First-principles data

Formula & Space group & System & Theory & Remark & Isotropic ¹³C hyperfine coupling a [MHz] & Axial ¹³C hyperfine coupling b (A∥ = a + 2b) [MHz] \\
\hline
4H-SiC & P63mc & interstitial O, 4H polytype, charge -1, spin 1/2, about Cs symmetry, nucleus: C with 4 Si at 1.82 to 1.88 Å, 1.88 Å from the atom with the most spin & DD-PBE0 on HSE06 geometries & this charge is never the stable one; probably depends on the cell's size; rough, as it's sensitive to the k-mesh & 24.5 & 1.80 \\